## Be_i in amorphous Hf41Si11N48, inserted into the largest voids, then relaxed, average over sites
r2SCAN results
remark: a learned potential made the glass
magnetic moment of Be (at the easiest hop's saddle): 0 μB
distance from Be to its nearest atom (at the easiest hop's saddle): 1.65 Å

## Ni2Al3 (P-3m1), vacancy-mediated Be diffusion, on the Ni sublattice, in a pair with one Ni vacancy
r2SCAN results
magnetic moment of Be (at the transition state): 0 μB
relaxation volume (at the transition state): 1.1 Å³
shortest Be-Al distance (at the transition state): 2.40 Å
shortest Be-Ni distance (at the transition state): 2.54 Å

## Ti2AlN (P63/mmc), Be interstitial defect
r2SCAN results
magnetic moment of Be: 0 μB
relaxation volume: 4.1 Å³
shortest Be-Al distance: 2.15 Å
shortest Be-Ti distance: 2.73 Å

## titanium silicon carbide (P63/mmc), migration of the Be interstitial
r2SCAN results
magnetic moment of Be (at the transition state): 0 μB
relaxation volume (at the transition state): 6.5 Å³
shortest Be-Si distance (at the transition state): 2.10 Å
shortest Be-Ti distance (at the transition state): 2.43 Å